Task: estimate the r2SCAN meta-GGA result for Hf4IrTl (P4/mmm).
Answer: theoretical density 14.92 g/cm3, signed distance to the hull of all other phases (positive above) 40 meV/atom, E_coh 6.16 eV per atom and DOS at the Fermi level 0.55 per eV per atom

Q: What does r2SCAN+rVV10 give for Li2CdCl4 (Pbam, No. 55)?
A: The theoretical density is 3.14 g/cm3 and the E_coh is 3.21 eV per atom.

Task: estimate the r2SCAN meta-GGA result for hexagonal YGaO3 (P6_3cm, No. 185).
Answer: theoretical density 5.58 g/cm3, signed distance to the hull of all other phases (positive above) 38 meV/atom and E_coh 6.09 eV per atom

Q: What does r2SCAN meta-GGA give for tetragonal silver tetraiodomercurate(II)?
A: The theoretical density is 5.74 g/cm3 and the E_coh is 1.93 eV per atom.
As measured, it has a density of 6.02 g/cm³.